Crystal	Space group	Case	Theory	Remark	Average electron effective mass [mₑ]
CSe<sub>2</sub>	Pbcn, orthorhombic	-	r2SCAN+rVV10	doubtful	1.06
lead cadmium beryllium selenide Pb<sub>2</sub>Cd<sub>2</sub>BeSe<sub>5</sub>	Cm, monoclinic	-	DFT-r2SCAN	-	0.83
calcium palladium oxide CaPdO<sub>3</sub>	P6<sub>3</sub>/mmc, hexagonal	-	BEEF-vdW	-	1.00
C<sub>7</sub>H<sub>8</sub>N<sub>4</sub>Te	P2<sub>1</sub>, monoclinic	(010)-plane biaxial strain: -3%	HSE06+D3	-	4.17
C<sub>26</sub>H<sub>10</sub>N<sub>4</sub>Se<sub>4</sub>	P-1, triclinic	-	HSE06+D3(BJ)	doubtful	1.52
Ag<sub>4</sub>Ge<sub>2</sub>S<sub>4</sub>TeSe	Cm, monoclinic	(001)-plane biaxial strain: +2%	AM05	-	0.09
MgSb4O8	P-1	-	TM	-	1.18
C<sub>5</sub>H<sub>8</sub>Te<sub>3</sub>	C2/c, monoclinic	-	rVV10	-	0.75
SnSeO	P31	-	DFT-PBEsol	-	0.23
Au<sub>2</sub>HgSiSSe<sub>3</sub>	Cm, monoclinic	-	r2SCAN-L	doubtful	0.44
C4H4GaI3N2	P-1	-	HSE06+D3(BJ)	doubtful	5.05
C<sub>14</sub>H<sub>8</sub>N<sub>2</sub>Se<sub>3</sub>	Pca2<sub>1</sub>, orthorhombic	at 2 gigapascals	MS0	-	2.61